thermal ALD of TiSi2 on Si-terminated C49-TiSi2(021) (axes a < c < b) from Ti(CH3)2Cp2, then SiH3Cl, doses: 10 Pa for 2 s then 100 Pa for 10 s, with 5 s purges
functional: a mean-field microkinetic model on optB88-vdW//rev-vdW-DF2 (worse than guessing on published processes)
remark: this model missed its lab check; the model has no sink for the precursor's carbon, so any that stays limits growth; saturation is unsure, as dense layers rebuild the surface; no growth of TiSi2, with solid SiC favoured; that may be false, as this functional puts deposition too far uphill
net Si growth per cycle (400 °C): 0.0060 atoms/nm²
net Ti growth per cycle (400 °C): 0.00 atoms/nm²